Computed values

Compound & Case & Theory & Remark & ¹⁷O isotropic hyperfine coupling constant [MHz] & Anisotropic ¹⁷O hyperfine coupling constant b (A∥ = a + 2b) [MHz] & CQ(¹⁷O) [MHz] & Asymmetry parameter η & Voronoi atomic spin population ρ [electrons] & Site-projected net spin of s character (PAW sphere) [electrons] \\
\hline
ferroelectric orthorhombic hafnium oxide & N–Zr complex (N_O–Zr_Hf), charge 0, spin 1/2, on the O site with 3 Hf at a mean 2.10 Å, about C1 symmetry, nucleus: O with 3 Hf at 2.04 to 2.14 Å, 2.81 Å from the atom with the most spin & HSE06 hybrid DFT & the electron may be partly the host's own & -9.42 & -4.10 & 1.97 & 0.72 & 0.023 & 0.001 \\